{"formula": "intermediate of the gas-phase ligand exchange Ru(Me-amd)2(CO)2 + BCl3 → Ru(Me-amd)Cl(CO)2 + BCl2N(C(CH3)(NCH3))(CH3)", "case": "singlet, with both the old and the new bonds; Me-amd: N,N'-dimethylacetamidinate", "xc": "ωB97X-D3(BJ)", "distance between the B and N atoms that become bonded in the reaction [angstrom]": 1.51, "Mayer bond order (MBO) of the B–N bond created during the reaction": 1.00}